{"formula": "ordered Hf0.75Zr0.25O2", "sg": "P-42m, #111", "xc": "DFT (r2SCAN)", "V/N [Å3/atom]": 11.1}
{"formula": "RuZrTa6", "sg": "I4/mmm, #139", "xc": "PET-MAD-S 1.6 (machine-learned potential)", "remark": "without LO-TO splitting", "highest Γ-point phonon frequency [cm^-1]": 198}
{"formula": "InPd2Pt3", "sg": "Fddd, #70", "case": "-3% biaxial strain in the (001) plane", "xc": "DFT (r2SCAN)", "lattice parameter a [Å]": 5.517, "b [Å]": 7.657, "c-axis lattice parameter [Å]": 17.63, "density ρ [g/cm3]": 16.29, "mean nearest-neighbor separation [Å]": 2.748, "shortest center-to-vertex distance in the Pt coordination polyhedron [Å]": 2.730}
{"formula": "PtLa4Se3", "sg": "Cmmm, #65", "case": "-0.5% uniaxial strain along [010]", "xc": "vdW-DF", "N(E) within ~0.2 eV of EF [states/eV per atom]": 0.756}
{"formula": "Al2Cu4Co", "sg": "I4mm, #107", "xc": "DFT (PBEsol)", "lattice parameter a [Å]": 2.663, "c-axis lattice parameter [Å]": 24.38, "density ρ [g/cm3]": 7.053, "mean nearest-neighbor separation [Å]": 2.509}
{"formula": "B2PAs", "sg": "R3m, #160", "xc": "hybrid DFT (HSE06)", "calculated electronic band gap [eV]": 1.77}
{"formula": "AuS2Cl", "sg": "C222_1, #20", "xc": "DFT (LDA)", "remark": "doubtful: it relaxed to a cell whose proportions differ from the given one's by over 8%", "B0 [GPa]": 33}
{"formula": "ScIn2BiTe6", "sg": "Cm, #8", "xc": "DFT (LDA)", "remark": "doubtful: the gap is so narrow that the bands may be crossed or inverted", "calculated smallest valence-to-conduction band gap at the same k-point [eV]": 0.453}
{"formula": "AlHg2CuSe4", "sg": "Cm, #8", "xc": "DFT (r2SCAN)", "ΔHf [eV per atom]": -0.44}
{"formula": "ScPS2Se2", "sg": "P1, #1", "xc": "DFT (r2SCAN)", "B0 [GPa]": 28}
{"formula": "Rh7Au", "sg": "Fm-3m, #225", "case": "-2.4% uniaxial strain along [110]", "xc": "SevenNet-0 (machine-learned potential)", "energy difference ΔE with respect to the unstrained lattice [meV per atom]": 5.427, "uniaxial stress σ (positive in tension) [GPa]": -5.234}
{"formula": "D019 Ir3W", "case": "-1.6% biaxial strain in the (11-20) plane", "xc": "MACE-MPA-0 (machine-learned potential)", "energy difference ΔE with respect to the unstrained lattice [meV per atom]": 20.25, "average in-plane normal stress (+ tensile, − compressive) [GPa]": -14.09}
{"formula": "Zn2La3N3P2", "sg": "I4/mmm, #139", "xc": "optB88-vdW", "calculated electronic band gap [eV]": 0.00}
{"formula": "AlZrSc5Sn", "sg": "Amm2", "case": "on the lattice of MgZrSc5Sn", "xc": "hybrid DFT (HSE06)", "calculated electronic band gap [eV]": 0.00}
{"formula": "PtFe3Si4", "sg": "R3, #146", "xc": "DFT (r2SCAN)", "largest single-site spin moment (m_max) [Bohr magnetons]": 0.851}
{"formula": "Ga2ZnV", "sg": "I-4m2, #119", "case": "+1.2% uniaxial strain along [001]", "xc": "DFT (LDA)", "V/N [Å3/atom]": 13.8}